Simulation summary

Within r2SCAN, an unsupported 0.44-nm-thick nanosheet with (100) faces, made of cubic cobalt monosilicide (CoSi) [P2_13] (N = 8 atomic layers, both surfaces ending in Co/Si, truncated 1.32 Å above the next Co/Si layer, T = 300 K, J ∥ lower-conductance in-plane <100> axis, atomic-sphere-projected weights) (remark: magnetic here, unlike the bulk, perhaps spuriously; functionals differ widely on its moments) is found to have a share of the ballistic conductance (layer 7 from the top, Co) of 16.5 % and a share of the ballistic conductance (layer 8 from the top, Si) of 4.2 %.
Within ωB97M-V//ωB97X-D3(BJ), gaseous ZrCl(OEt) (name: chloro(ethoxo)zirconium) (remark: a ground state's spin is unsure; not a one-electron transition, so may not be a spectrum's first strong band) is found to have a Zr 4d share of the orbital emptied by vertical ionization of 75 %, a Zr 5s share of the orbital emptied by vertical ionization of 17 %, a share of the orbital emptied by vertical ionization that lies outside the free atoms' occupied shells of 6 % and a root-mean-square radius of the orbital emptied by vertical ionization of 1.5 Å.
An unsupported Ø 2.66 nm nanowire with [110] axial orientation, made of cubic aluminum (Al) [Fm-3m] (99-atom repeat unit) was studied in RPBE on rescaled r2SCAN geometries (remark: not checked against measurements), where its excess energy over the bulk crystal (0 K) equals 0.132 eV/atom and its excess energy per nominal surface area (0 K) equals 0.85 J/m².
the aqueous equilibrium [Cu(NH2OH)(H2O)3]⁺ + NH2OH ⇌ [Cu(NH2OH)2]⁺ + 3 H2O (ligand, in any protonation state: hydroxylamine) was studied in ωB97M-V/SMD//B3LYP-D4 with 12 explicit outer waters (remark: this method missed its lab check; the method's mean absolute error on like measurements is 1.8 log units), where its log10 of the binding constant at 25 °C equals 2.5 and its standard Gibbs energy of reaction at 25 °C equals -14.2 kJ/mol.
Within r2SCAN+rVV10, WF6 on defective single-layer MoS2 (unsupported), with 1 in 16 S sites of the top S layer vacant (molecularly adsorbed at 0.72 per nm²) is found to have a deformation energy of the surface of 0.00 eV, a deformation energy of the adsorbate of 0.00 eV, an interaction energy of the deformed adsorbate and surface of -0.33 eV and a nonlocal dispersion term of the adsorption energy of -0.26 eV.
an isolated pair of neutral He and Ru atoms (lowest electronic state found, relative to the separate atoms) was studied in scalar-relativistic LDA (remark: not checked against measurements), where its interaction energy (2.2 Å apart) equals 0.110 eV, its interaction energy (2.4 Å apart) equals 0.052 eV, its interaction energy (2.6 Å apart) equals 0.020 eV, its interaction energy (2.8 Å apart) equals 0.001 eV and its interaction energy (3 Å apart) equals -0.008 eV.
Within rev-vdW-DF2, CH3NCH2_ad → CH3NCH_ad + H_ad on RhSi(011) (MnP-type, Si-terminated, axes b < a < c) (remark: this method missed its lab check) is found to have an activation barrier from the adsorbed reactant of 0.61 eV and an energy of the transition state relative to the gas-phase reactant of -0.87 eV.
Within harmonic transition-state theory on optB88-vdW//rev-vdW-DF2, the elementary reaction TiI4* → TiI3* + I* on the Si-terminated (111) surface of C54-phase TiSi2 at a preadsorbed Ti coverage of 17.6 nm⁻² (in-plane cell area 1.36 nm²) (remark: the same calculation in rev-vdW-DF2 missed its lab check on clean surfaces' barriers; an adsorbed state may be short-lived; it may split as it lands; may be too fast, as any rise to the separated fragments isn't counted) is found to have a log10 of the forward rate constant in s⁻¹ (200 °C) of 11.5, a log10 of the forward rate constant in s⁻¹ (300 °C) of 11.7 and a log10 of the forward rate constant in s⁻¹ (400 °C) of 11.9.